Calculated properties

At the LDA level, P21/c ZrO<sub>2</sub> with 12.5% of the cations replaced by Gd, charge-balanced by O vacancies at 3.12% site concentration (on a (111) polar-phase template at +2% epitaxial strain, in its own energetically favored orientation, one Zr<sub>28</sub>Gd<sub>4</sub>O<sub>62</sub> quasirandom configuration) (remark: not checked against measurements) shows a min(a<sub>pc</sub>, b<sub>pc</sub>, c<sub>pc</sub>) of 4.999 angstrom, an intermediate pseudocubic lattice parameter of 5.113 angstrom and a pseudocubic long-axis length of 5.322 angstrom.
At the r2SCAN level, 6.25 cat.% Ga + 6.25 cat.% Sc co-doped tetragonal ZrO<sub>2</sub> (P42/nmc) with compensating O vacancies on 3.12% of O sites (stress-free, Zr<sub>28</sub>Ga<sub>2</sub>Sc<sub>2</sub>O<sub>62</sub> SQS supercell, one configuration) (remark: not checked against measurements) shows a min(a<sub>pc</sub>, b<sub>pc</sub>, c<sub>pc</sub>) of 5.089 angstrom, an intermediate pseudocubic lattice parameter of 5.103 angstrom and a pseudocubic long-axis length of 5.122 angstrom.